Calculated properties

Compound	System	Functional	Remark	Result
a-SiO2 with 4.1 OH/nm²	etch step (*O)3Si(OH) + HF(g) → (*O)3SiF + H2O(g) (HF replacing OH), at a site where one Si atom starts bonded to O at 1.59, O at 1.61, O at 1.64, O at 1.65 Å, 1.45 nm² cell	r2SCAN+rVV10	one patch of a glass that a learned potential made; one site of one small amorphous model; the surface is metastable, as it has a lower form	zero-point correction to the activation barrier from the adsorbed state -0.07 eV; ZPE(TS) − ZPE(separated reactants) 0.01 eV; zero-point energy change upon adsorption prior to reaction 0.08 eV; zero-point vibrational energy correction to the overall reaction energy, separated reactants to separated products 0.00 eV
clean strained Si(001)-(2×1), ε∥ = −3.0%	reaction Si2H6(g) → Si2H5* + H* (dissociative adsorption) at the two atoms of one dimer (bare Si and bare Si), 2.22 nm² cell	r2SCAN+rVV10	-	zero-point energy correction to the activation energy from the adsorbed state -0.01 eV; zero-point correction to ETS, with the separated reactants as the zero of energy 0.01 eV; ZPE shift of the initial-state adsorption energy (before reaction) 0.02 eV; zero-point energy correction to the reaction energy from the separated reactants to the product 0.04 eV